Calculated properties

At the r²SCAN+SOC level, Cu₂HgSnSe₂Te₂ in Fmm2, #42 (+0.5% uniaxial strain along [010]) shows a density of states within about 0.2 eV of the Fermi energy of 0.069 states/eV per atom.
According to r2SCAN, Hf4CuZn in P4/mmm has a density of states within about 0.2 eV of the Fermi energy of 0.591 states/eV per atom.
According to TM, TiPt4Al in Cmmm (on the lattice of TiCu4Al) has a density of states within about 0.2 eV of the Fermi energy of 0.573 states/eV per atom.
According to HSE12s, MgRh₅ in R32, #155 (-2.4% biaxial strain in the (0001) plane) has a density of states within about 0.2 eV of the Fermi energy of 0.974 states/eV per atom, a strain energy per atom of 23.12 meV atom⁻¹ and an average in-plane stress (σxx + σyy)/2 (tensile > 0) of -11.52 GPa.
According to PBEsol, NiBiIn₄ in P4/mmm, #123 has a density of states within about 0.2 eV of the Fermi energy of 0.419 states/eV per atom, a shear modulus (VRH average) of 14.15 GPa, a Young's modulus E in the Hill approximation of 39.32 GPa, a single-crystal elastic constant C11 of 90.22 GPa, a single-crystal elastic constant C12 of 37.46 GPa and a single-crystal elastic constant C13 of 43.27 GPa.
According to LDA, TiTa₃Si₂ in Fmm2, #42 (+1.5% biaxial strain in the (001) plane) has a density of states within about 0.2 eV of the Fermi energy of 0.639 states/eV per atom.
At the BEEF-vdW level, Sc₂GaP in Cmcm, #63 shows a density of states within about 0.2 eV of the Fermi energy of 0.529 states/eV per atom.
According to r2SCAN, MgPt2Si in I4/mmm (on the lattice of MgPt2Ga) has a density of states within about 0.2 eV of the Fermi energy of 0.671 states/eV per atom, a Fermi velocity averaged over the Fermi surface of 4.367 10⁵ m/s, an unscreened plasma energy averaged over polarisation directions of 6.255 eV, an unscreened plasma energy in the basal plane of 4.976 eV, an ωp ∥ c of 8.237 eV and an orientationally averaged ρλ figure of merit of 9.033 10⁻¹⁶ Ω m².
At the PBEsol level, Ce₂O₂S in P3̄m1, #164 shows a density of states within about 0.2 eV of the Fermi energy of 2.108 states/eV per atom, a spin polarization near EF of 85.80 % and a maximum local spin moment of 0.760 μ_B.
According to SG4, WTiSi₂C₄ in P3m1, #156 (remark: doubtful: the average over energy may be far from the value at the Fermi level itself, and can even change the other way) has a density of states within about 0.2 eV of the Fermi energy of 0.291 states/eV per atom.
According to rev-vdW-DF2, BaMg₂Ge₂ in I4/mmm, #139 (on the lattice of BaMg2Au2) has a density of states within about 0.2 eV of the Fermi energy of 0.520 states/eV per atom.
According to PBEsol, ordered Ge₀.₂₅Sn₀.₇₅ in I4̄2d, #122 has a density of states within about 0.2 eV of the Fermi energy of 0.056 states/eV per atom.
At the MS-B86bl level, Hf₂In₂N in R3̄m, #166 (at 8 GPa) shows a density of states within about 0.2 eV of the Fermi energy of 0.357 states/eV per atom.
According to PBEsol, Ru (+3% uniaxial strain along [11-20], other dimensions held) has a density of states within about 0.2 eV of the Fermi energy of 0.816 states/eV per atom, a Fermi velocity averaged over the Fermi surface of 6.387 10⁵ m/s, a strain energy per atom of 21.57 meV atom⁻¹ and a uniaxial stress (tension positive) of 16.43 GPa.
According to SOGGA, HgP₂ in I4₁22, #98 has a density of states within about 0.2 eV of the Fermi energy of 0.071 states/eV per atom.
According to r²SCAN+SOC, Nb₃Ta₂Mo₂ in R3̄m, #166 (on the lattice of Nb3W2Mo2) has a density of states within about 0.2 eV of the Fermi energy of 0.873 states/eV per atom.